First-principles data

r2SCAN+rVV10 predicts that the Cs₃Au₂Br₁₁ (001) surface (space group #14) (Br-terminated, with Br and AuBr beneath) has a perpendicular relaxation of the outermost bromine atoms away from the slab's central plane of -0.02 Å.
DFT-r2SCAN predicts that the Pd₅As (001) surface (space group #12) (terminated by a half layer of Pd, with Pd beneath) has a perpendicular relaxation of the outermost palladium atoms away from the slab's central plane of -0.24 Å.